compound	space group	system	method	V/N [Å^3/atom]
TiNiSi4	F222	-	MACE-MPA-0 (machine-learned potential)	13
NbPdSi	Pnma	uniaxial strain ∥ [100]: -1%	DFT (r2SCAN)	15